isolated Co adatom on Co(0001) with 0.25 ML of Ni substituted into the surface layer / RPBE (remark: the added element's arrangement is assumed) / nearest-neighbour distance to Co at the preferred adsorption site: 2.28 angstrom / height above the topmost atom of the clean surface at the most stable adsorption site: 1.68 angstrom / Bader charge q in the most favorable site: 0.06 e / absolute Hirshfeld spin moment of the adatom at its most stable site: 2.16 Bohr magnetons